Computed values

rev-vdW-DF2//r²SCAN+rVV10 gives MoOF4 adsorbed on a full inhibitor layer of aniline (bound by aniline + OH* → C6H6N* + H2O; 4.5 per nm²) on amorphous Al2O3 surface with an OH density of 7.2 nm⁻² (1.11 nm² surface unit cell) (remark: not checked against measurements; one patch of a glass that a learned potential made; the slab has a lower form) a molecular adsorption energy (negative if bound) of -0.39 eV.
transition-state theory on optB88-vdW//r²SCAN+rVV10 gives the reaction C2H7ClNSi* + H* → C2H8ClNSi at a full inhibitor layer of dichlorodimethylsilane (bound by SiMe2Cl2 + H* → SiC2H6Cl* + HCl; 2.6 per nm²) on amorphous Si3N4 with 4.3 NH2 and 4.3 NH per nm² (1.16 nm² cell) (remark: r2SCAN+rVV10 missed its lab check on layers' densities and losses; its edge-sharing tetrahedra may be unusually reactive; one patch of a glass that a learned potential made; the adsorbed product is no minimum; the loss may only thin the layer; the products lie above the transition state; the slab has a lower form) a lg(r_net / s⁻¹) per site, competing pathways excluded, T = 150 °C of -20.8, a lg(r_net / s⁻¹) per site, competing pathways excluded, T = 250 °C of -13.1, a lg(r_net / s⁻¹) per site, competing pathways excluded, T = 350 °C of -8.0 and a lg(r_net / s⁻¹) per site, competing pathways excluded, T = 450 °C of -4.3.
PBE0-D3(BJ) predicts that the gas-phase reaction HfEt4 + H2O → HfEt3(OH) + C2H6 (remark: not checked against measurements; the reactants first form a complex; the barrier from the reactants' complex may be much higher) has a one-step activation enthalpy at 298 K relative to the separated reactants of -22.6 kJ mol⁻¹ and an entropy change from separated reactants to the transition state of one step (298 K, 1 bar) of -179 J/(mol K).
r²SCAN+rVV10 gives a surface Pt atom (bonded to 9 Pt, and to Mo of the adsorbate; 0.1 Å above the adsorbate-free surface's top heavy atom) beside the adsorbed product of the step MoO2Cl2 → MoO2Cl* + Cl* on bare (111)-oriented platinum surface (surface coverage 0.94 nm⁻²) (remark: the program warned about the relaxation's electronic state; the product may have lower forms) a minimum Pt–Pt bond length of 2.70 angstrom, a largest bond length d(Pt–Pt) of 2.94 angstrom and a bond length between surface Pt and adsorbate Mo of 2.48 angstrom.